tetragonal Pt4Sb4Zr3 (I-42m, No. 121), neutral missing platinum atom, 33-site supercell, all Δμ = 0 relative to the elemental phases
functional: DFT-r2SCAN
formation energy E_f: 2.41 eV

orthorhombic Ca3Zn(010) surface (Pnma, No. 62), thickness t = 9.9 Å
functional: MACE-MPA-0 (machine-learned potential)
E_surf: 0.47 J/m²

ZnC4H2O4 (C2/c), P substituting for C (next to 1 H), 12.5% P
functional: DFT-HSE06
remark: doubtful
theoretical max. energy gap near EF: 1.927 eV

trigonal Bi2La3S(11-20) surface (P-3m1, No. 164), thickness t = 6.7 Å
functional: DFT-HSE06
theoretical bandgap energy: 0.00 eV

tetragonal MnPt2Ta (I4/mmm, No. 139), hafnium dopant on a tantalum site, site fraction 1/9
functional: DFT-r2SCAN
electronic density of states near the Fermi level (within about 0.4 eV): 0.538 states/eV per atom
spin polarisation in the vicinity of the Fermi level: -42.54 %
net magnetic moment of the simulation cell (spin only): 28.6 μ_B
largest single-site spin moment (m_max): 3.622 μ_B

Cs2AgAuTe2 (P-6m2)
functional: PET-MAD-S 1.6 (machine-learned potential)
E_form: -0.79 eV/atom

tetragonal Ba2O9Ti5 (P4/mmm, No. 123), lanthanum dopant on a barium site, site fraction 1/4
functional: DFT-HSE06
remark: doubtful: it includes the strain energy of another functional's geometry
energy of substitution: -1.03 eV

Au7Al3 (P63mc), Cd substituting for Al, 1 in 12
functional: DFT-PBEsol
electronic density of states near the Fermi level (within about 0.4 eV): 0.281 states/eV per atom

hexagonal Al3CuGe2Mg3(10-10) surface (P-62m, No. 189), thickness t = 11.6 Å
functional: DFT (LDA)
electronic density of states near the Fermi level (within about 0.2 eV): 0.276 states/eV per atom

orthorhombic FHMgO (Pmn2_1, No. 31)
functional: r2SCAN-L
remark: doubtful
reciprocal of the direction-averaged inverse hole effective mass: 1.745 m₀

monoclinic AlCuTe2 (Pm, No. 6), sheet, 2-layer
functional: HSE06+D3
remark: doubtful
cleaving energy: 0.24 J/m²

NbW2AlN4 (P3m1), (11-20) surface, 6.0 Å film
functional: DFT-HSE06
theoretical lowest direct band-gap energy E_dir: 0.477 eV

Mg6VFeO8 (P4/mmm), neutral O vacancy (next to 2 Fe and 4 Mg), 32-atom cell
functional: DFT-PBEsol
electronic density of states near the Fermi level (within about 0.4 eV): 0.318 states/eV per atom
spin polarisation in the vicinity of the Fermi level: -2.96 %
net magnetic moment of the simulation cell (spin only): 11.4 μ_B
largest single-site spin moment (m_max): 2.912 μ_B

orthorhombic PtY2Zn3 (Pmm2, No. 25), neutral missing zinc atom (next to 3 Zn), cell size N_atoms = 24
functional: DFT-r2SCAN
electronic density of states near the Fermi level (within about 0.4 eV): 0.630 states/eV per atom

trigonal Al2Mg3Pd4(10-11) surface (P-3m1, No. 164), thickness t = 10.3 Å
functional: HSE03
work function φ: 3.93 eV

WMoIrAg (Pmm2), (010) surface, 11.2 Å film
functional: DFT-r2SCAN
work function φ: 4.95 eV